DFT results

Within DFT-PBEsol, AlBP2 (space group Pmn21) is found to have a volume of 16 Å³ per atom.
Within DFT (LDA), monoclinic Al1 As2 Ga2 N1 (space group Cm) is found to have a volume of 18 Å³ per atom.
Within SevenNet-0 (machine-learned potential), Ba2CaF6 (space group Immm) is found to have a volume of 18 Å³ per atom.
Ag4I3Br (space group I-42m) was studied in GFN1-xTB (tight binding), where its bulk modulus equals 40 GPa.